Formula, Symmetry, Method, Result, measured
Yb3Al2O5F2, I4/mmm, HSE06 hybrid DFT, calculated band gap 2.09 eV, -
orthorhombic CoO4S, Cmcm, r2SCAN meta-GGA, density 3.87 g/cm³; cohesive energy 4.58 eV/atom, "density = 3.87 g/cm³ (low-temperature orthorhombic, NiSO4 type, powder, 298 K)"
tetragonal CuLiS, P4/nmm, r2SCAN+rVV10, volume 13.8 Å³ per atom, -
cubic Cl6K4Mn, Im-3m, r2SCAN+U+rVV10, largest atomic moment 4.50 μB; magnetisation 0.00 T; lead of parallel spins over the best other order -1 meV per magnetic atom, -
tetragonal AgBa2O6W, I4/m, r2SCAN meta-GGA, largest atomic moment 0.41 μB; magnetisation 0.00 T; lead of parallel spins over the best other order -8 meV per magnetic atom, -
Ta2Co3Si, P63/mmc, r2SCAN meta-GGA, net moment 0.07 μB per atom, -
orthorhombic CuGd3Si3, Imm2, r2SCAN meta-GGA, density 6.99 g/cm³; energy above competing phases 7 meV/atom; cohesive energy 5.05 eV/atom; states at Fermi level 0.24 per eV per atom, -
LiBr, F-43m, HSE06 hybrid DFT, calculated band gap 6.17 eV, "LiBr (NaCl structure, Fm-3m): band gap = 7.6 eV"
orthorhombic Ce2Ni3Si5, Ibam, r2SCAN meta-GGA, density 6.34 g/cm³; energy above competing phases -9 meV/atom; cohesive energy 5.31 eV/atom; states at Fermi level 0.64 per eV per atom, -
tetragonal F13Hg7, P4/mmm, r2SCAN meta-GGA, volume 14.5 Å³ per atom, -
monoclinic GdGeNaO6Ti, Pc, r2SCANh, calculated least direct gap 4.47 eV; density 6.23 g/cm³, -
orthorhombic BCClSr, Cmce, r2SCAN meta-GGA, volume 16.2 Å³ per atom, -